DFT results

## ordered Sr0.5Ca0.5AgCuSi2 (C222)
LDA results
remark: doubtful: it includes the strain energy of another functional's geometry
enthalpy of mixing ΔH_mix from the I-4m2 end members SrAgCuSi2 and CaAgCuSi2: 4.297 meV/atom